r²SCAN+rVV10 gives a single Bi adatom at a close-packed step of W(110) (remark: the slab's magnetism may be an artefact) a nearest-neighbor W distance at the step foot of 2.92 Å, an adatom Bader charge at the step's foot of -0.21 e and a magnitude of the Hirshfeld spin moment at the step's foot of 0.00 μB.